| formula | space group | experiment | functional | remark | formation energy per atom [eV per atom] |
|---|---|---|---|---|---|
| Au5CoSn6 | P-3m1, trigonal | - | vdW-DF | - | 0.01 |
| PbGeSi2O8 | C2, monoclinic | - | DFT (LDA) | doubtful: it includes the strain energy of another functional's geometry | -2.14 |
| Nb4CN3 | Pm-3m, cubic | - | PET-OMat-S (machine-learned potential) | - | -0.82 |
| calcium carbonate | Pnma, orthorhombic | formation enthalpy = -1207.1 kJ/mol (aragonite) | SevenNet-l3i5 (machine-learned potential) | - | -2.28 |